Compound	System	Method	Remark	Atoms-in-molecules (AIM) charge on N in the ground state [e]	Bader charge on core-ionised N, counting the hole's positive charge [e]	Screening electrons gained by the adsorbate with the core hole (Bader count, which overstates charge transfer)
clean (111) surface of copper	N atom (bonded to 2 C and Si) of intact adsorbed SiH3(NiPr2), coverage 1.14 per nm²	r2SCAN on r2SCAN+rVV10 geometries	at best metastable, as a reacted form is lower	-1.51	-1.32	0.59